Calculated properties

With r²SCAN shifted to the HSE06 gap, we obtain for ScRuH3 (Cmc21, No. 36) a calculated excess of the optical onset over the energy gap of 0.16 eV, a direct optical absorption onset E_onset at 10 μm⁻¹ of 1.93 eV, an α_direct at λ = 589 nm of 14 per μm and a photovoltaic efficiency limit of a 0.5 μm film from direct optical transitions of 25.1 %.
Calculations on MnAl5 (I4/mcm, No. 140) with r2SCAN meta-GGA yield a mean Bader charge on manganese atoms of -3.10 e and a mean Bader charge on aluminum atoms of 0.62 e.